Calculated properties

According to r2SCAN+rVV10, NbMoReWS8 in #25 (under biaxial strain of +2% in the (010) plane) has a density of states within about 0.4 eV of the Fermi level of 0.304 states/eV per atom. According to r²SCAN, ZrMo3Se3Te5 in #6 has a density of states within about 0.4 eV of the Fermi level of 0.426 states/eV per atom. At the rVV10 level, GeGa2Sb2Te7 in #156 shows a density of states within about 0.4 eV of the Fermi level of 0.438 states/eV per atom. At the PBE level, Hf2ZrNbO8 in #115 (remark: doubtful) shows a density of states within about 0.4 eV of the Fermi level of 0.263 states/eV per atom. At the PBE+D3(BJ) level, Mo3SnS8 in #25 (under biaxial strain of +1.2% in the (010) plane) (remark: doubtful: the average over energy may be far from the value at the Fermi level itself, and can even change the other way) shows a density of states within about 0.4 eV of the Fermi level of 0.217 states/eV per atom. According to rev-vdW-DF2, Mo3VS2Te6 in #25 (under biaxial strain of -1.5% in the (010) plane) (remark: doubtful) has a density of states within about 0.4 eV of the Fermi level of 0.332 states/eV per atom and an energy relative to the unstrained cell of 5.043 meV/atom. At the PBE level, TaNbW2Se8 in #187 (-1.5% [11-20] uniaxial strain) shows a density of states within about 0.4 eV of the Fermi level of 0.372 states/eV per atom. At the rVV10 level, Pt2Re2SeTe7 in #156 shows a density of states within about 0.4 eV of the Fermi level of 0.648 states/eV per atom.